DFT results

Calculations on the band of the rock of CH3 bonded to C (mixed with the rock of CH2 bonded to C and O; the highest in wavenumber of 3 such; one mode per cell) at the reacting site after the step O-H* + SiMe3(OEt) → O-SiMe2(OEt)* + CH4 on a-SiO₂ with 4.1 surface OH sites per nm² (1.5 nm² supercell) with r2SCAN+rVV10 (remark: such values missed their lab check in r2SCAN+rVV10; one small patch, and a learned potential made the glass; the product may have lower forms) yield an ω_harm of 1169 cm-1.